Bi2Pt2O7 [Fd-3m], Cd substituting for Bi, 1 in 8 / PBEsol / ΔE_sub: -0.16 eV
VTi₂Si₆ [C222], neutral Ti-site vacancy (v_Ti), calculated in a cell of 36 atoms / HSE06 / near-Fermi-level density of states (DOS, window half-width ≈ 0.4 eV): 0.290 states/eV per atom
GaCuNiLa(112̄0) surface [R3m], 6.3 Å thick film / HSE06 (remark: doubtful: it includes the strain energy of another functional's geometry) / γ_surf: 1.22 J m⁻²
Sr2TiO3F2 [P4/nmm] / PBEsol / effective mass of electrons: 0.82 m_0
Mo₂SeTe₃ [C2/m], two-dimensional (2D) nanosheet, 2-layer stack / vdW-DF-C09 / cleaving energy: 0.42 J m⁻²
Mg2Hf3ZrIn2 [Fmmm] / MS0 (remark: doubtful: it includes the strain energy of another functional's geometry) / mixing energy relative to MgZr₂In and MgHf₂In in the P4/mmm structure: -1.214 meV atom⁻¹
Zn₂AgSc(110) surface [F4̄3m], 4.5 Å thick film / PBEsol / γ_surf: 1.24 J m⁻²
ScAuIn [P-6m2], (11-20) surface, 9.3 Å film / r²SCAN / near-Fermi-level density of states (DOS, window half-width ≈ 0.2 eV): 0.915 states/eV per atom
SnCuPd₂ [P4/mmm], Bi incorporated on the Sn sublattice (Bi_Sn), substituted fraction x = 1/8 / HSE06 / near-Fermi-level density of states (DOS, window half-width ≈ 0.4 eV): 0.342 states/eV per atom
Ba2As, (100) film, about 10 Å thick / HSE06 (remark: doubtful: this k-mesh is coarse for a metal) / work function Φ: 2.10 eV
SnGeTe₂ [C2] / PBE0 (remark: doubtful) / computed maximum bandgap in the neighbourhood of the Fermi energy: 1.218 eV / computed energy of the lowest unoccupied state relative to the highest occupied state: 1.218 eV
U₂O₂Te [I4/mmm], neutral interstitial Te (Teᵢ), calculated in a cell of 25 atoms / PBEsol (remark: doubtful) / near-Fermi-level density of states (DOS, window half-width ≈ 0.4 eV): 1.929 states/eV per atom / spin polarization around the Fermi energy: 83.73 %
VLaN₂(101̄0) surface [P3₁21], 6.4 Å thick film / HSE12s / near-Fermi-level density of states (DOS, window half-width ≈ 0.2 eV): 0.262 states/eV per atom / spin polarization around the Fermi energy: 13.27 % / maximum spin magnetic moment on a single atom: 1.180 μ_B
Cs₂GeBr₆(110) surface [Fm3̄m], 7.5 Å thick film / PBEsol / γ_surf: 0.10 J m⁻²
Hf2SnN4 [Cmcm] / PBEsol / volume: 12.0 Å³/atom
D0c AlPt₃, Li incorporated on the Al sublattice (Li_Al), x_Li = 12.5% / SG4 / near-Fermi-level density of states (DOS, window half-width ≈ 0.4 eV): 0.605 states/eV per atom
Pt₂B [P6₃/mmc], vanadium incorporated on the Pt sublattice, substituted fraction x = 1/16 / r²SCAN / near-Fermi-level density of states (DOS, window half-width ≈ 0.4 eV): 0.564 states/eV per atom / total spin moment per cell: 0.000 μ_B / maximum spin magnetic moment on a single atom: 0.000 μ_B
Rb2In2As2O [C2/m], (010) surface, 4.3 Å film / HSE06 / computed band gap Eg: 1.31 eV
Hf3V8Mo [Cm], neutral V vacancy (site 2 of 4), 36-atom cell, from the pure elements / HSE06 (remark: doubtful: it includes the strain energy of another functional's geometry) / defect formation enthalpy ΔHf: 1.67 eV
Pd2Zn3Al2 [C2/m] / vdW-DF-cx / ΔEf: -0.49 eV atom⁻¹
Ga₉Ag₃Sr [P1̄], neutral Ga-site vacancy (V_Ga) (site 5 of 5), 26-atom cell, μi = μi(pure element) / OFR2 (remark: doubtful: it includes the strain energy of another functional's geometry) / defect formation enthalpy ΔHf: 0.25 eV
Fe3Si [P63/mmc] / v2-sregTM / magnetic moment: 1.50 μB/atom [expt.: Fe3Si (DO3, Fm-3m): saturation moment per atom = 1.2 μB (extrapolated to 0 K)]
PtZrHfSe₆ [P3m1], neutral Pt on the Se site (Pt_Se) (site 5 of 6), calculated in a cell of 36 atoms / r2SCANh+SOC / computed maximum bandgap in the neighbourhood of the Fermi energy: 1.075 eV / computed energy of the lowest unoccupied state relative to the highest occupied state: 1.075 eV
HfZrTiTe6 [P3m1], neutral Te vacancy (site 1 of 6), 36-atom cell / r2SCAN+D3(BJ) / average outward displacement of the defect's nearest neighbors: 0.027 angstrom / maximum host-atom displacement Δr_max: 0.035 angstrom